Formula, Case, Method, Remark, (+1/0) CTL referenced to the VBM of β-Ga₂O₃ [eV]
interstitial hydrogen near the interface of amorphous SiO₂ on (010) β-Ga₂O₃, "3.4 Å into the amorphous SiO2 from interface 1, bonded to 1 O at charge +1, bonded to 1 Si at charge -1", HISS, one site in one model; one charge is only metastable; its depth differs with its charge; the same calculation in HSE06 missed its lab check, 6.59
near-interface O vacancy in a-Al₂O₃/β-Ga₂O₃(2̄01), 0.7 Å into the amorphous Al2O3 from interface 2, HISS, one site in one model; a metastable level in HSE06; the same calculation in HSE06 missed its lab check, 4.46